harmonic transition-state theory on RPBE//rev-vdW-DF2 gives the surface reaction SiH2Cl2_ad → SiHCl2_ad + H_ad on Si-terminated TaSi2(10-12) in the presence of 7.9 coadsorbed Br per nm² (surface cell area 1.53 nm²) (remark: the surface itself rearranges; an adsorbed state may be short-lived; it may split as it lands; the layer has a lower arrangement that the search missed; the layer rearranges into a higher form than its reference, and a lower one may exist; may include a further rebuilding of the surface; the barrier may be far too high, as the top wasn't joined to the reactant; no saddle, as the path falls straight to the products; the reactant is unbound in this method, so this means little) a decadic logarithm of the forward rate coefficient in s⁻¹ at 200 °C of -17.6, a decadic logarithm of the forward rate coefficient in s⁻¹ at 300 °C of -12.8 and a decadic logarithm of the forward rate coefficient in s⁻¹ at 400 °C of -9.4.
DD-r2SCAN gives a defect pair of a calcium-on-hafnium substitution and fluorine at an interstitial site in baddeleyite-type HfO2 (spin magnetic moments of 1 and 0 μB in charge states -2 and -3, respectively, metastable in charge state -3) (remark: one charge is never the lowest (negative U); the host also self-traps holes; from an extrapolated curve; such barriers missed their lab check, and real ones can be far lower) a classical barrier for hole capture at charge state -3 (configuration-coordinate diagram) of 0.39 eV.
PBEsol on HSE06 geometries predicts that a defect pair of a boron-on-aluminum substitution and a scandium-on-aluminum substitution in w-AlN (charge +1, spin 1/2, about Cs symmetry, nucleus: Al with 4 N at 1.86 to 1.89 Å, 1.89 Å from the atom with the most spin, mean of 2 alike) (remark: the isotropic part lacks core polarization) has an isotropic ²⁷Al HFCC of -22.7 MHz and a ²⁷Al anisotropic hyperfine constant b (A∥ = a + 2b) of 0.98 MHz.
DD-r2SCAN + one-dimensional multiphonon theory with HSE06 coupling gives a copper-on-zirconium substitution in m-ZrO2 (N↑ − N↓ equivalent to 1 μB at q = 0 and 0 μB at q = -1) (remark: the spin is unsure; a lower electronic state was found; the host also self-traps holes; from an extrapolated curve; near or past the s-wave limit, so it only shows fast capture; such values missed their lab check badly, and real capture can be far faster) a direct nonradiative multiphonon hole capture cross section at T = 300 K, initial charge state -1 of 3.4e-14 cm².
r2SCAN meta-GGA predicts that an In atom (bonded to 5 O; 2.61 Å from the defect) at an O vacancy holding one H (charge +1; as H on metal; the missing O was bonded to 2 In and 1 Ga; nearest metals Ga at 1.7 Å, In at 2.4 Å, In at 2.6 Å, In at 3.3 Å and In at 3.6 Å) in amorphous In-Ga-Zn-O (In:Ga:Zn = 4:1:1) (remark: not checked against measurements; a learned potential made the glass; without the cell's charged background, about 0.2 eV higher per unit of positive charge; with the core hole its sign may differ) has an In 1s binding energy shift without final-state effects, relative to the In average in the defect-free film of 0.26 eV and an In 1s binding energy shift without final-state effects, relative to the same atom in the absence of the defect of 0.22 eV.
harmonic transition-state theory on RPBE//rev-vdW-DF2 predicts that the decomposition of adsorbed Ru(CO)4 to adsorbed Ru(CO)3 and CO over the ruthenium (0001) surface with 3.9 preadsorbed CO per square nanometer (surface cell area 1.02 nm²) (remark: the barrier may be far too high, as the top wasn't joined to the reactant; no saddle, as the path falls straight to the products; may be too fast, as any rise to the separated fragments isn't counted) has a log10 of the reactive uptake coefficient at 300 °C, excluding site blocking by the layer of 0.0.
ωB97M-V/SMD//B3LYP-D4 predicts that the reaction intermediate for Ga–N bond cleavage by F⁻ in Ga(NH2)2(NH3)-NHGa(NH2)2(NH3) (GaN cluster model) in aqueous solution (3 further explicit waters, etchant at 1 mol/L, a path on which the metal first binds the new group; at this point: with the bond whole and a new group other than water on the metal) has a Ga(central)–N(leaving) Wiberg index of 0.42, an IAO atomic charge at the Ga centre of 1.20 e and a net atomic charge of the leaving N from IAO population analysis of -0.94 e.
PBEsol on r2SCAN geometries gives platinum interstitial in amorphous Ni55W45 (starting positions at the largest voids, after relaxation, mean over sites) (remark: the same calculation in r2SCAN missed its lab check; a learned potential made the glass; other atoms move most in some hops; single hops understate the barrier to diffusion) an Em of the easiest single hop of 2.33 eV.
HSE06 hybrid DFT predicts that an O vacancy close to the o-HfO2(100)/a-Al2O3 heterointerface (0.1 Å deep in the a-Al2O3 layer measured from interface 2, bonded to 2 Al and 2 Hf) (remark: one site in one model; a metastable level; a lower structure may be missing; this method missed its lab check) has a (+2/+1) charge transition level above the VBM of orthorhombic HfO2 of 4.40 eV, a depth of the (+2/+1) trap level below the conduction band edge of orthorhombic HfO2 of 1.63 eV, a (+2/+1) charge transition level above the a-Al2O3 VBM of 3.91 eV and an EC − Et (+2/+1, a-Al2O3) of 1.53 eV.
r2SCAN meta-GGA gives Au solute at the Σ11 (332)/[1-10] symmetrical tilt grain boundary of bcc Mo (1 solute atom per 0.93 nm²) (remark: not checked against measurements) a surface segregation energy from a substitutional site in bulk Mo, solute at its most stable site on either fracture surface (negative if bound) of -2.16 eV.
HSE06 hybrid DFT gives a defect pair of a gallium-on-silicon substitution and a carbon vacancy in 4H-SiC (4H polytype, charge 0, spin 1/2, on the hexagonal site of Si and the quasi-cubic site of C, about Cs symmetry, nucleus: Ga with 3 C at 1.98 to 2.00 Å, part of the defect, 3.11 Å from the atom with the most spin) (remark: rough, as it's sensitive to the k-mesh; the isotropic part lacks core polarization) a principal value of A(⁶⁹Ga) closest to zero of -49.3 MHz, an intermediate-magnitude principal value of the ⁶⁹Ga hyperfine tensor of -54.6 MHz and a ⁶⁹Ga principal hyperfine coupling constant (largest in magnitude) of -62.0 MHz.
RPBE//r2SCAN+rVV10 gives the reaction O-H* + SiMe2(OMe)2 → O-SiMe2(OMe)* + MeOH (first ligand exchange) on (101)-oriented alpha-cristobalite SiO2 with a silanol number of 4.9 OH/nm2 (all single silanols) (1.63 nm² supercell) (remark: not checked against measurements) an E_ads before reaction (negative = bound) of -0.11 eV, an overall reaction energy ΔE (isolated reactants → isolated products) of -0.05 eV, an overall reaction energy at the most favourable site found (isolated reactants → isolated products) of -0.17 eV, an energy of reaction with all products still adsorbed, relative to the isolated reactants of -0.29 eV and a ΔE for desorption of the volatile product of 0.24 eV.